- solid Nb2Sr(dmae)2(C2H6O)2(OEt)10 (C2H6O has SMILES CCO), molecular crystal, space group Pbcn, 4 formula units per primitive cell, an ordered model of a disordered crystal: r2SCAN+rVV10//rev-vdW-DF2 (remark: the same calculation in rev-vdW-DF2 missed its lab check on differences between like compounds) static sublimation energy without vibrational contributions 196.7 kJ/mol, ΔH_sub(298 K) estimated as ΔE_static − 2RT 191.7 kJ/mol
- solid Lu(bipy)(C6H9O2)3 (C6H9O2 has SMILES CCC(=O)C=C(C)[O-]), molecular crystal, space group P21/c, 4 formula units per primitive cell, hypothetical packing copied from the Er analogue: r2SCAN-D4//rev-vdW-DF2 (remark: the same calculation in rev-vdW-DF2 missed its lab check on differences between like compounds) static sublimation energy without vibrational contributions 195.9 kJ/mol, ΔH_sub(298 K) estimated as ΔE_static − 2RT 191.0 kJ/mol, D4 term of the sublimation energy excluding zero-point and thermal effects 116.2 kJ/mol
- sublimation Er2(C2H12B2N)6(s) → Er2(C2H12B2N)6(g) (C2H12B2N has SMILES [BH3-][N+]([BH3-])(C)C), molecular crystal, space group Pna21, 4 formula units per primitive cell, an ordered model of a disordered crystal: r2SCAN+rVV10//rev-vdW-DF2 (remark: the same calculation in rev-vdW-DF2 missed its lab check on differences between like compounds) static sublimation energy without vibrational contributions 197.9 kJ/mol, ΔH_sub(298 K) estimated as ΔE_static − 2RT 192.9 kJ/mol
- solid-state Os3(CO)9Se2, molecular crystal, space group P-1, 2 formula units per primitive cell: PBE0-D4//rev-vdW-DF2 (remark: the same calculation in rev-vdW-DF2 missed its lab check on differences between like compounds) static sublimation energy without vibrational contributions 135.9 kJ/mol, solid-to-gas enthalpy change at 298 K 131.6 kJ/mol, D4 term of the sublimation energy excluding zero-point and thermal effects 158.1 kJ/mol
- solid Mn(tmeda)(C4H14NSi2)2 (C4H14NSi2 has SMILES C[SiH](C)[N-][SiH](C)C), molecular crystal, space group P21/c, 4 formula units per primitive cell: PBE0-D4//rev-vdW-DF2 (remark: the same calculation in rev-vdW-DF2 missed its lab check on differences between like compounds) static sublimation energy without vibrational contributions 126.2 kJ/mol, ΔH_sub(298 K) estimated as ΔE_static − 2RT 121.2 kJ/mol, D4 term of the sublimation energy excluding zero-point and thermal effects 132.9 kJ/mol
- solid Ga(C13H25N2)(Me)2 (C13H25N2 has SMILES CC(=CC(C)=NC(C)(C)C)[N-]C(C)(C)C), molecular crystal, space group Fdd2, 2 formula units per primitive cell, hypothetical packing copied from the Al analogue: r2SCAN+rVV10//rev-vdW-DF2 (remark: the same calculation in rev-vdW-DF2 missed its lab check on differences between like compounds) static sublimation energy without vibrational contributions 116.3 kJ/mol, ΔH_sub(298 K) estimated as ΔE_static − 2RT 111.3 kJ/mol
- solid Zr(C16H29Si)(C7H7) (C16H29Si has SMILES Cc1c(C(C)C)c(C(C)C)c(C)[c-]1[Si](C)(C)C, C7H7 has SMILES C1=CC=C[CH-]C=C1), molecular crystal, space group Cmce, 4 formula units per primitive cell: PBE0-D4//rev-vdW-DF2 (remark: the same calculation in rev-vdW-DF2 missed its lab check on differences between like compounds) static sublimation energy without vibrational contributions 112.8 kJ/mol, ΔH_sub(298 K) estimated as ΔE_static − 2RT 107.9 kJ/mol, D4 term of the sublimation energy excluding zero-point and thermal effects 135.8 kJ/mol
- solid Ir(C9H15O2)3 (C9H15O2 has SMILES CCCCC(C(C)=O)=C(C)[O-]), molecular crystal, space group P-1, 2 formula units per primitive cell, hypothetical packing copied from the Co analogue: r2SCAN-D4//rev-vdW-DF2 (remark: the same calculation in rev-vdW-DF2 missed its lab check on differences between like compounds) static sublimation energy without vibrational contributions 179.6 kJ/mol, ΔH_sub(298 K) estimated as ΔE_static − 2RT 174.7 kJ/mol, D4 term of the sublimation energy excluding zero-point and thermal effects 127.7 kJ/mol
- solid Pb(C12H28NP2Te2)2 (C12H28NP2Te2 has SMILES CC(C)P(=[Te])(N=P([Te-])(C(C)C)C(C)C)C(C)C), molecular crystal, space group C2/c, 4 formula units per primitive cell: PBE0-D4//rev-vdW-DF2 (remark: the same calculation in rev-vdW-DF2 missed its lab check on differences between like compounds) static sublimation energy without vibrational contributions 209.3 kJ/mol, ΔH_sub(298 K) estimated as ΔE_static − 2RT 204.4 kJ/mol, D4 term of the sublimation energy excluding zero-point and thermal effects 233.2 kJ/mol
- solid Zr(C20H29)(C7H7) (C20H29 has SMILES c1c(C2CCCC2)c[c-](C2CCCC2)c1C1CCCC1, C7H7 has SMILES C1=CC=C[CH-]C=C1), molecular crystal, space group Pna21, 8 formula units per primitive cell, an ordered model of a disordered crystal: rev-vdW-DF2 (remark: this method missed its lab check on differences between like compounds; this functional's sublimation energies depend on the pseudopotentials) static sublimation energy without vibrational contributions 170.3 kJ/mol, ΔH_sub(298 K) estimated as ΔE_static − 2RT 165.3 kJ/mol, cohesive energy of the crystal relative to unrelaxed molecules 178.4 kJ/mol, single-molecule energy change on optimisation in vacuo from the solid-state geometry -8.1 kJ/mol
- sublimation La2(OtBu)2(C5H5)4(s) → La2(OtBu)2(C5H5)4(g), molecular crystal, space group P21/c, 2 formula units per primitive cell, hypothetical packing copied from the Er analogue: r2SCAN-D4//rev-vdW-DF2 (remark: the same calculation in rev-vdW-DF2 missed its lab check on differences between like compounds) static sublimation energy without vibrational contributions 151.6 kJ/mol, solid-to-gas enthalpy change at 298 K 146.8 kJ/mol, D4 term of the sublimation energy excluding zero-point and thermal effects 98.8 kJ/mol
- sublimation 1/2 Ga2(C5H10N)2(Me)4(s) → GaC7H16N(g) (C5H10N has SMILES [NH-]C1CCCC1), molecular crystal, space group P21, hypothetical packing copied from the Al analogue: PBE0-D4//rev-vdW-DF2 (remark: the same calculation in rev-vdW-DF2 missed its lab check on differences between like compounds) static sublimation energy without vibrational contributions 159.4 kJ/mol, solid-to-gas enthalpy change at 298 K 153.1 kJ/mol